DFT results

Si (space group Fd-3m), Bi on Si's site at the Frank partial of vacancy type, Burgers vector 1/3⟨111⟩, line along ⟨110⟩, fault plane (111), core structure: 5/7 ring, with every atom fourfold, one defect per 15.4 Å of line by DFT (r2SCAN) -> distance from Bi to its nearest atom (at the core, charge +1) 2.67 Å, Löwdin charge of Bi (at the core, charge +1) 0.26 e, distance of its best site from the core's centre (charge +1) 3.6 Å, excess Voronoi volume of its best site in the clean core (charge +1) 9.8 %